crystal & symmetry & case & method & remark & result \\
\hline
monoclinic HfO2 & P21/c & interstitial N next to interstitial N, charge +4, Ci symmetry, local vibrational mode: the highest of 5, shared by the defect's N and N & r²SCAN & its lab check passed, but had no case like this & harmonic isotopic shift on replacing both ¹⁴N atoms of the defect with ¹⁵N -28.7 cm⁻¹ \\
4H-SiC & P63mc & interstitial C next to interstitial C, 4H polytype, charge 0, Cs symmetry, local vibrational mode: the 4th highest of 7, mostly of atoms other than the defect's C and C & r²SCAN & may lie within the host's longitudinal optical band & ¹²C→¹³C isotope shift of the harmonic frequency for one C atom 1.44 Å from the defect's C -21.8 cm⁻¹ \\
zincite (ZnO) & - & Mg-for-Zn substitution next to a H interstitial, charge +1, Cs symmetry, local vibrational mode: the 6th highest of 7 found about its light atoms, in a phonon gap & r²SCAN & its lab check passed, but had no case like this & Δω_harm (²⁴Mg → ²⁶Mg at the defect Mg) -4.6 cm⁻¹ \\
alpha-quartz SiO2 & P3221 & C on Si's site next to a vacancy of O, charge +2, C1 symmetry, local vibrational mode: the highest of 2 found about its light atoms, mainly a stretch of O-C & r²SCAN & its lab check passed, but had no case like this; further local modes may be missing & Δω_harm (¹²C→¹³C at defect C) -39.2 cm⁻¹; ¹⁶O → ¹⁸O isotope shift of the harmonic frequency for an O atom 1.27 Å from the defect C atom -18.6 cm⁻¹ \\
HfSiO4 & I41/amd & Si on Hf's site, charge 0, Cs symmetry, local vibrational mode: the 4th highest of 4, mostly of atoms other than the defect's Si, in a phonon gap & r²SCAN & its lab check passed, but had no case like this; the structure may be metastable in r2SCAN; may lie within the host's longitudinal optical band & change in harmonic wavenumber when the defect's silicon-28 atom is replaced by silicon-30 -0.9 cm⁻¹; ¹⁶O → ¹⁸O isotope shift of the harmonic frequency for an O atom 1.74 Å from the defect Si atom -18.3 cm⁻¹ \\
Si-I & - & Ag on a lattice site next to a H interstitial, charge -1, Cs symmetry, local vibrational mode: the highest of 2, mainly a stretch of Si-H & r²SCAN & rough, as the stretch pulls hard on its neighbours & change in harmonic wavenumber upon deuteration at the defect's H site -498.6 cm⁻¹; H/D wavenumber ratio in the harmonic approximation on deuteration of the defect 1.394; ²⁸Si→³⁰Si isotope shift of the harmonic frequency for one Si atom 1.55 Å from the defect's H -1.6 cm⁻¹ \\
ordered Hf0.5Zr0.5O2 & Pc & O vacancy defect next to a H interstitial, polar orthorhombic phase, Hf and Zr in alternate (001) planes, charge -1, at a 4-fold site of O, C1 symmetry, local vibrational mode: the highest of 2 & r²SCAN & - & change in harmonic wavenumber upon deuteration at the defect's H site -460.1 cm⁻¹; H/D wavenumber ratio in the harmonic approximation on deuteration of the defect 1.405 \\
zinc-blende CdTe & F-43m & interstitial H, charge -1, C2v symmetry, local vibrational mode: the highest of 3, an asymmetric Cd-H-Cd stretch & r²SCAN & - & change in harmonic wavenumber upon deuteration at the defect's H site -327.8 cm⁻¹; H/D wavenumber ratio in the harmonic approximation on deuteration of the defect 1.411 \\